DFT results

r2SCAN run on orthorhombic TaRh6Pt5 (space group Cmmm) finished: tantalum 5d occupation number per atom = 3.7, mean energy of the filled tantalum 5d states measured from the Fermi level = -3.56 eV, rhodium 4d occupation number per atom = 8.2, mean energy of the filled rhodium 4d states measured from the Fermi level = -2.81 eV, platinum 5d occupation number per atom = 8.8, mean energy of the filled platinum 5d states measured from the Fermi level = -3.82 eV
r2SCAN run on tetragonal PdCuAl2 (space group P4/mmm) finished: color coordinate L* = 81, a* value = -1, b* (CIELAB color) = -1, CIELAB chroma C* = 1
r2SCAN run on tetragonal Ce5Si4 (space group P41212) finished: cerium 5d occupation number per atom = 2.2, mean energy of the filled cerium 5d states measured from the Fermi level = -1.89 eV, cerium 4f occupation number per atom = 1.1, mean energy of the filled cerium 4f states measured from the Fermi level = -0.38 eV, silicon 3p occupation number per atom = 2.8, mean energy of the filled silicon 3p states measured from the Fermi level = -2.10 eV
r2SCAN run on rhombohedral SrCo6Ga12 (space group R-3m) finished: absolute value of the nuclear quadrupole coupling constant of cobalt = 9.48 MHz, highest pure quadrupole resonance frequency of cobalt = 1.92 MHz